{"compound": "hexagonal La2O3", "system": "point defect Cr(La), q = 0, S = 3/2, approximate Cs symmetry", "method": "DFT-HSE06", "net spin on all the Cr atoms [electrons]": 2.79, "net spin on all the La atoms [electrons]": 0.03, "net spin on all the O atoms [electrons]": 0.18}
{"compound": "C diffusion along the Σ3 (111)[1-10] symmetric tilt grain boundary in bcc W", "method": "DFT-PBEsol", "remark": "the same calculation in r2SCAN missed its lab check", "segregation energy from its most stable site in bulk W (negative if bound) [eV]": -3.12}
{"compound": "amorphous mixed oxide of indium, gallium and zinc in the atomic proportions 3:2:1", "system": "O atom (bonded to 1 In and 2 Ga; 2.74 Å from the defect) at an O vacancy holding two H (charge 0; as two H on metals; the missing O was bonded to 1 In, 1 Ga and 1 Zn; nearest metals Ga at 1.8 Å, Zn at 1.9 Å, In at 2.2 Å, Ga at 3.2 Å and Ga at 3.5 Å)", "method": "DFT-r2SCAN", "remark": "such values missed their lab check; a learned potential made the glass", "quadrupole coupling C_Q of ¹⁷O [MHz]": 5.25, "field-gradient asymmetry η": 0.12}
{"compound": "In-Zn-O in the amorphous phase (In:Zn at. ratio 1:5)", "system": "Zn atom (bonded to 4 O; 3.57 Å from the defect) at interstitial H (charge -1; as H on metal; nearest metals Zn at 1.7 Å, In at 1.9 Å, Zn at 2.7 Å, Zn at 2.8 Å and Zn at 3.0 Å)", "method": "DFT-r2SCAN", "remark": "not checked against measurements; a learned potential made the glass; usually not the lowest form at this charge; includes a lasting rearrangement of the glass; without the cell's charged background, about 0.2 eV higher per unit of positive charge; with the core hole its sign may differ", "initial-state Zn 1s binding-energy shift (relative to its element's mean in the defect-free film) [eV]": 0.31, "initial-state Zn 1s binding-energy shift (relative to the same atom without the defect) [eV]": 0.08}
{"compound": "gaseous Mn(SiH3)(CO)5⁺", "system": "doublet, cation of: pentacarbonyl(silyl)manganese", "method": "ωB97X-D3(BJ)", "zero-point energy [eV]": 1.867}
{"compound": "amorphous mixed oxide of indium, gallium and zinc in the atomic proportions 2:1:1", "system": "In atom (bonded to 6 O; 3.14 Å from the defect) at interstitial H (charge -1; as a hydroxyl; nearest metals Zn at 2.6 Å, In at 2.7 Å, In at 3.0 Å, In at 3.1 Å and In at 3.1 Å)", "method": "DFT-r2SCAN", "remark": "not checked against measurements; a learned potential made the glass; metals trap two of the electrons, and in HSE06 such forms are almost never as stable as charge +1; includes a lasting rearrangement of the glass; without the cell's charged background, about 0.2 eV higher per unit of positive charge; with the core hole its sign may differ", "initial-state In 1s binding-energy shift (relative to its element's mean in the defect-free film) [eV]": -0.02, "initial-state In 1s binding-energy shift (relative to the same atom without the defect) [eV]": 0.23}
{"compound": "reaction AlCpI2* → AlI2* + (Cp)* on Al/Cu-terminated θ-CuAl2(101)", "method": "RPBE//rev-vdW-DF2", "activation barrier from the adsorbed reactant [eV]": 0.45, "energy of the transition state relative to the gas-phase reactant [eV]": -0.14}
{"compound": "an O vacancy near the interface of amorphous ZrO2 on amorphous Al2O3", "system": "0.9 Å into the amorphous Al2O3 from interface 1, total charge +2, reaction: H in the O vacancy + H on a nearby anion → the vacancy + H2", "method": "r²SCAN + harmonic transition-state theory", "remark": "one path at one site in one model; the products have a lower arrangement; only H's modes are counted; no tunnelling; not checked against measurements", "kinetic isotope effect on the reverse rate, hydrogen over deuterium (at 125 °C)": 2.3, "kinetic isotope effect on the reverse rate, hydrogen over deuterium (at 400 °C)": 2.1}
{"compound": "an As vacancy near the interface of Al2O3 on Ga-terminated GaAs(001)", "system": "7.6 Å into the GaAs from interface 1, the upper cation-terminated (001) face of GaAs against Al2O3, at a site bonded to 4 Ga", "method": "DFT-HSE06", "remark": "one site in one model; a metastable level; this method missed its lab check; includes rebonding", "vertical level above valence band of GaAs (charge 0 to -1) [eV]": 1.13, "relaxation energy after the vertical transition (charge 0 to -1) [eV]": 0.53, "vertical level above valence band of GaAs (charge -1 to 0) [eV]": 0.11, "relaxation energy after the vertical transition (charge -1 to 0) [eV]": 0.50, "mass-weighted displacement ΔQ between the charge states (0/-1) [amu^½ Å]": 13.3}
{"compound": "metathesis reaction Nb(CH3)3Cl2 + BH3 → NbH(CH3)2Cl2 + BH2CH3 in the gas phase", "method": "PW6B95-D3(BJ)//ωB97X-D3(BJ)", "remark": "not checked against measurements; part of the path wasn't followed, so the barrier may be higher", "transition-state enthalpy at 298 K (relative to the separated reactants, singlet path) [kJ/mol]": 16.0}
{"compound": "hexagonal Mo1 Si2", "space_group": "P6_222, no. 180", "system": "(0001) cleavage, C40 structure, cleaved between layers 2.19 Å apart, both surfaces terminated by Mo and Si", "method": "DFT-r2SCAN", "remark": "treated as a metal, though r2SCAN gives it a small gap", "rigid separation energy (at a rigid opening of 1.05 Å) [J/m²]": 2.982, "rigid separation energy (at a rigid opening of 1.4 Å) [J/m²]": 3.674, "rigid separation energy (at a rigid opening of 1.9 Å) [J/m²]": 4.178, "rigid separation energy (at a rigid opening of 2.6 Å) [J/m²]": 4.450, "rigid separation energy (at a rigid opening of 3.6 Å) [J/m²]": 4.576, "rigid separation energy (rigidly separated, far apart) [J/m²]": 4.623}
{"compound": "gas-phase dissociative ionization e⁻ + Ti(OMe)4(NHMe2) → Ti(OMe)4⁺ + HNMe2 + 2 e⁻", "method": "ωB97M-V//ωB97X-D3(BJ)", "remark": "not checked against measurements", "thermochemical threshold energy at 0 K [eV]": 9.47}
{"compound": "Ir(111) (clean)", "system": "band of the C-H stretch of CH3 bonded to N (the lower in wavenumber of 2 such; 3 modes per cell) at the reacting site after the step Hf(NMe2)4 → Hf(NMe2)3* + NMe2*, in-plane cell area of 1.0 nm²", "method": "rev-vdW-DF2", "remark": "such values missed their lab check in r2SCAN+rVV10; the product may have lower forms", "harmonic wavenumber (intensity-weighted mean) [cm-1]": 2802}
{"compound": "Si vacancy decorated with 4 H atoms near the interface of Si3N4 on Si(001)", "system": "Si side of interface 1, d = 3.8 Å", "method": "DFT-HSE06", "remark": "one site in one model; the defect moves or rebonds away from this site; includes a wider rearrangement of the stack; the carrier is trapped on other atoms nearby; not checked against measurements", "binding energy (positive if bound) relative to 4 separate atoms of interstitial H 8.5 Å into the Si (Fermi level at mid-gap of Si) [eV]": 8.04}
{"compound": "initially bare Si(111), with adatoms and rest atoms (2×2), after adsorbing 3.9 HCl per nm²", "system": "removal of one surface atom as SiCl(g), 1.53 nm² cell", "method": "rev-vdW-DF2//r²SCAN+rVV10", "remark": "not checked against measurements; a rebuilt layer, which a real surface needn't reach; an upper bound", "removal energy (at the easiest site found, with any ligands taken from the surface) [eV]": 5.84}
{"compound": "vacant O site near the amorphous Al2O3/monolayer WSe2 interface", "system": "within a-Al2O3, 2.1 Å beyond interface 2, first shell of 3 Al", "method": "HSE06+D3(BJ)", "remark": "one site in one model; a metastable level; not converged with the cell's size; a lower structure may be missing; this method missed its lab check", "transition level above valence band of monolayer WSe2 (+2/+1) [eV]": 0.64, "transition level below conduction band of monolayer WSe2 (+2/+1) [eV]": 1.11, "transition level above valence band of amorphous Al2O3 (+2/+1) [eV]": 2.88, "transition level below conduction band of amorphous Al2O3 (+2/+1) [eV]": 2.56}
{"compound": "an extra C atom in amorphous W2C", "system": "in one cell, at the most stable site, with nearby atoms W 2.05, W 2.06, W 2.08, W 2.08, W 2.10 Å away, without zero-point energy", "method": "RPBE on rescaled r²SCAN geometries", "remark": "not checked against measurements; a learned potential made the glass", "solution energy at the most stable site (per atom, from diamond) [eV]": -0.28}
{"compound": "HF dissociation (HF* → F* + H*) on TaSi2(10-12), Si terminated, at a F precoverage of 19.6 per nm²", "system": "in-plane cell area 1.53 nm²", "method": "harmonic transition-state theory on optB88-vdW//rev-vdW-DF2", "remark": "the same calculation in rev-vdW-DF2 missed its lab check on clean surfaces' barriers; the surface itself rearranges; the layer rearranges into a lower form than its reference; the layer has a lower arrangement that the search missed; counts from the reactant's rearranged layer; the top may be too high, as its layer is in a higher form than the reactant's; may include a further rebuilding of the surface; a lower path, on which other bonds change too, may exist", "log10 of the forward rate constant in s⁻¹ (200 °C)": -8.3, "log10 of the forward rate constant in s⁻¹ (300 °C)": -4.6, "log10 of the forward rate constant in s⁻¹ (400 °C)": -2.0}
{"compound": "tetragonal Si2 W1", "space_group": "I4/mmm, no. 139", "system": "Hf diffusion by exchange with a vacancy, substitutional on the W site, paired with a W vacancy, chemical potentials limited by the elemental phases or spontaneous vacancy formation, competing compounds neglected", "method": "PBEsol on r²SCAN geometries", "remark": "the same calculation in r2SCAN missed its lab check; may not be converged with the cell's size; an upper bound; diffusion in real samples may be far faster", "activation energy of diffusion with equilibrium vacancies (W-rich) [eV]": 9.86, "activation energy of diffusion with equilibrium vacancies (Si-rich) [eV]": 8.52}
{"compound": "cubic Sc2O3", "space_group": "Ia-3", "system": "Ni on Sc's site, on the 8a site with 6 O neighbours at a mean 2.12 Å", "method": "r²SCAN with HSE06 band edges", "remark": "a further charge may be stable; this method missed its lab check", "highest stable charge [e]": 1, "lowest stable charge [e]": -3}
{"compound": "h-BN", "space_group": "P6_3/mmc, no. 194", "system": "Si(B)-C(B), at the measured lattice, charge 0, atom: N with 1 C at 1.33 Å, 1 B at 1.47 Å and 1 Si at 1.82 Å, 1.3 Å from the defect", "method": "HSE06 ΔSCF on r²SCAN geometries", "remark": "such values missed their lab check", "core-level N 1s binding-energy shift (relative to the perfect crystal) [eV]": 0.65}
{"compound": "monoclinic ZrO2", "system": "N(O)-F(O), charge +1, spin 1/2, on the O site with 3 Zr at a mean 2.09 Å and the O site with 3 Zr at a mean 2.09 Å, about C1 symmetry, nucleus: O with 3 Zr at 2.05 to 2.19 Å, 2.8 Å from the atom with the most spin", "method": "r²SCAN on HSE06 geometries", "remark": "this charge is never the stable one", "quadrupole coupling eQVzz/h of ¹⁷O [MHz]": -0.65, "net spin on the atom (in its Voronoi cell) [electrons]": 0.035}
{"compound": "Si vacancy near the interface of nitrided SiO2 on the polar faces of 4H-SiC", "system": "0.6 Å into the 4H-SiC from interface 1, the Si face, (0001), of 4H-SiC against nitrided SiO2, at a site bonded to 3 C + 1 N", "method": "TASK", "remark": "one site in one model; the defect moves or rebonds away from this site; the same calculation in HSE06 missed its lab check", "effective correlation energy U (charge +1) [eV]": 0.35}
{"compound": "clean (001) face of TiSi2 in the C54 structure", "system": "surface Ti atom (bonded to H and 8 Si, and to Si of the adsorbate; level with the adsorbate-free surface's top heavy atom; one of 2 alike) beside reacted SiH3Cl (split into SiH3 (on Si and Ti) and Cl (on Ti)), surface coverage 0.64 nm⁻²", "method": "RPBE ΔSCF on r²SCAN+rVV10 geometries", "remark": "its lab check passed, but had no case like this; the thin slab distorts; the surface is metastable, as it has a lower form; its calibration, in a metal, may not carry over; other products may be lower", "core-level Ti 2p3/2 binding energy (from the Fermi level, calibrated to one measured line) [eV]": 453.88}